Calculations on the gas-phase reaction BH2N(C(CH3)(NCH3))(CH3) → BH2N(C(CH3)(N))(CH3) + CH3 with a collision-limit estimate on ωB97M-V//PBE0-D3(BJ) with Lindemann falloff (remark: not checked against measurements) yield a log10 of the upper-bound first-order rate constant (s⁻¹) at 300 °C under 100 Pa of N₂ of -10.3.

With a collision-limit estimate on CCSD(T)//PBE0-D3(BJ) with Lindemann falloff, we obtain for the gas-phase reaction CoH(PF3)4 → CoH(PF3)3 + PF3 (remark: not checked against measurements) a log10 of the upper-bound first-order rate constant (s⁻¹) at 300 °C under 100 Pa of N₂ of 1.6.